Simulation summary

Ir4In4AlB in C2/m | N12 (remark: doubtful: the cell and its end members may not have kept one structure) | enthalpy of mixing ΔH_mix from the Immm end members Ir2In2B and Ir2In2Al: -23.09 meV/atom